Zn3InO4 (I-42m)
functional: SevenNet-0 (machine-learned potential)
C44: 30.11 GPa
Poisson's ratio (Voigt–Reuss–Hill average): 0.398
v_L (polycrystal): 5.064 km/s
S-wave velocity of the polycrystalline material: 2.083 km/s
Θ_D (elastic): 292.9 K

Ca2C3 (Pnnm)
functional: PBEsol+D3(BJ)
heat of formation: -0.1 eV atom⁻¹

V6NiPt (Pm-3)
functional: r2SCAN
mass density: 8.862 g/cm^3
⟨d_NN⟩: 2.389 Å
unit-cell parameter a: 4.715 Å
mean V-site bond distance (CN = 14): 2.740 Å

Ti7TaC4 (R3m)
functional: GFN1-xTB (tight binding)
frequency of the lowest Γ-point optical mode (negative values denote imaginary frequencies): 149.0 1/cm

MgPbSn2Te4 (P2/m)
functional: evGW0@r2SCAN
theoretical smallest direct gap: 0.579 eV

Zn3SeTe2 (P63mc)
functional: PBEsol
bulk modulus B: 54 GPa

YScNb2O8 (P2)
functional: optB86b-vdW
remark: doubtful: the cell and its end members may not have kept one structure
enthalpy of mixing ΔH_mix from the P2/c end members ScNbO4 and YNbO4: 26.02 meV atom⁻¹

RuAl2 (Fm-3m)
functional: r2SCAN
remark: without LO-TO splitting
maximum zone-center phonon frequency (no LO-TO splitting): 325 1/cm